Simulation summary

Task: estimate the harmonic transition-state theory on optB88-vdW//rev-vdW-DF2 result for the reaction AlH3(N(CH3)3)* → AlH2(N(CH3)3)* + H* on Mo(110) precovered with 2.3 (Cp) per nm² (surface cell area 1.75 nm²) (remark: the same calculation in rev-vdW-DF2 missed its lab check on clean surfaces' barriers; it may split as it lands; may be too fast, as any rise to the separated fragments isn't counted).
Answer: log10 of the forward rate constant in s⁻¹ (200 °C) 12.0, log10 of the forward rate constant in s⁻¹ (300 °C) 12.3 and log10 of the forward rate constant in s⁻¹ (400 °C) 12.4

Task: estimate the harmonic transition-state theory on RPBE//rev-vdW-DF2 result for the reaction Ru(CH2CHCHCH2)(PhEt)* → Ru(PhEt)* + CH2CHCHCH2* on Ru(10-15) precovered with 5.9 NH per nm² (1.69 nm² cell, PhEt: ethylbenzene) (remark: the layer rearranges into a higher form than its reference, and a lower one may exist; the search may have missed a lower arrangement of the layer; may be too fast, as any rise to the separated fragments isn't counted; the reactant is unbound in this method, so this means little).
Answer: log10 of the forward rate constant in s⁻¹ (200 °C) 8.7, log10 of the forward rate constant in s⁻¹ (300 °C) 9.5 and log10 of the forward rate constant in s⁻¹ (400 °C) 10.0

Q: What does harmonic transition-state theory on RPBE//rev-vdW-DF2 give for the CHCHCCHCHCHCCH + O → CHCHCCHCHCHCC + OH reaction with all species adsorbed on Rh(100)?
A: The log10 of the forward rate constant in s⁻¹ (200 °C, per site at unit coverages) is 0.4, the log10 of the forward rate constant in s⁻¹ (300 °C, per site at unit coverages) is 2.6, the log10 of the forward rate constant in s⁻¹ (400 °C, per site at unit coverages) is 4.1 and the log10 of the backward rate constant in s⁻¹ (300 °C, per site at unit coverages) is 3.6.

Q: What does harmonic transition-state theory on rev-vdW-DF2 give for IrCl3* → IrCl2* + Cl* on Ir(111) already carrying 21.3 × 10¹⁴ B adatoms/cm² (surface cell area 1.03 nm²) (remark: this method missed its lab check on clean surfaces' barriers; the surface itself rearranges; it may split as it lands; the barrier may be too high, as the path starts above the reactants' lowest state; the saddle has no imaginary mode on a rigid slab; the search may have missed a lower arrangement of the layer; may be too fast, as any rise to the separated fragments isn't counted)?
A: The log10 of the forward rate constant in s⁻¹ (200 °C) is 8.0, the log10 of the forward rate constant in s⁻¹ (300 °C) is 8.7 and the log10 of the forward rate constant in s⁻¹ (400 °C) is 9.3.